DFT results

Task: estimate the r2SCAN meta-GGA result for the (100) face of tetragonal YRu<sub>2</sub>GeSi (I4mm) (slab thickness = 8.3 Å).
Answer: E<sub>vac</sub> − E<sub>F</sub> 4.4 eV

Q: What does BEEF-vdW give for the (001) face of orthorhombic SrCaInN (Cmcm) (slab thickness = 7.4 Å)?
A: The E<sub>vac</sub> − E<sub>F</sub> is 3.3 eV.

Task: estimate the r2SCAN+SOC result for the (100) face of tetragonal Np<sub>2</sub>Pt<sub>2</sub>In (P4/mbm) (slab thickness = 3.8 Å).
Answer: E<sub>vac</sub> − E<sub>F</sub> 3.4 eV

Q: What does HSE06 hybrid DFT give for the (11-20) face of beta-diniobium carbide (slab thickness = 5.4 Å)?
A: The E<sub>vac</sub> − E<sub>F</sub> is 3.2 eV.

Task: estimate the r2SCAN+rVV10 result for the (110) face of tetragonal PdNi<sub>2</sub>Al<sub>3</sub> (P4/mmm) (slab thickness = 8.2 Å).
Answer: E<sub>vac</sub> − E<sub>F</sub> 4.9 eV

Task: estimate the r2SCAN+SOC result for the (110) face of cubic NbW<sub>2</sub>Mo (Fm-3m) (slab thickness = 6.7 Å).
Answer: E<sub>vac</sub> − E<sub>F</sub> 4.7 eV

Task: estimate the optB88-vdW result for the (110) face of rock-salt gallium nitride (slab thickness = 13.4 Å).
Answer: E<sub>vac</sub> − E<sub>F</sub> 4.9 eV
Experimentally, GaN (P63mc) has a work function of 4.1 eV.

Q: What does DFT (PBEsol) give for the (11-20) face of rhombohedral MgSc<sub>2</sub>Au<sub>4</sub>In (R-3m) (slab thickness = 9.4 Å)?
A: The E<sub>vac</sub> − E<sub>F</sub> is 4.0 eV.